Simulation summary

cubic TaV3Pt4Al4 [P-43m] was studied in r2SCAN meta-GGA, where its average volume per atom equals 17 Å^3/atom.

Within DFT-LDA, cubic Nb3Mo5 [Im-3m] is found to have an average volume per atom of 16 Å^3/atom.

orthorhombic YLu3Zr2P6 [Amm2] (-0.75% biaxial strain in the (010) plane) was studied in HSE06 hybrid DFT, where its average volume per atom equals 20 Å^3/atom.

tetragonal TaNbZn [P4/nmm] was studied in r2SCAN+SOC, where its average volume per atom equals 17 Å^3/atom.

Within GFN1-xTB (tight binding), rhombohedral ordered AlP0.8As0.2 [R3m] is found to have an average volume per atom of 21 Å^3/atom.

Within r2SCAN+rVV10, orthorhombic Ti2VSi2Ge [Cmmm] is found to have an average volume per atom of 14 Å^3/atom.

orthorhombic ordered RhCd0.5Mg1.5 [Cmmm] was studied in DFT-LDA, where its average volume per atom equals 16 Å^3/atom.

Within EAM (force field), Ti4Fe [I4/m] is found to have an average volume per atom of 16 Å^3/atom.

Within DFT-LDA, rhombohedral ordered Rb2Se0.5Te0.5 [R-3m] is found to have an average volume per atom of 43 Å^3/atom.

CaMgS2 [P4/mmm] was studied in PET-OMAD-S (machine-learned potential), where its average volume per atom equals 20 Å^3/atom.

orthorhombic LaNiSi [Fdd2] was studied in SCAN+rVV10, where its average volume per atom equals 20 Å^3/atom.

tetragonal LaPdSi [I41md] (+0.75% uniaxial strain along [110]) was studied in r2SCAN+SOC, where its average volume per atom equals 22 Å^3/atom.

monoclinic ordered GaAs0.5Sb0.5 [Cm] (-3% uniaxial strain along [100]) was studied in r2SCAN+D4, where its average volume per atom equals 25 Å^3/atom.

Within r2SCAN+SOC, tetragonal LaZn2HgSi [I4mm] is found to have an average volume per atom of 20 Å^3/atom.

monoclinic Pb2TeBr2 [C2/m] was studied in DFT-LDA, where its average volume per atom equals 32 Å^3/atom.

monoclinic BaMnSO [P21/m] was studied in DFT (PBEsol), where its average volume per atom equals 19 Å^3/atom.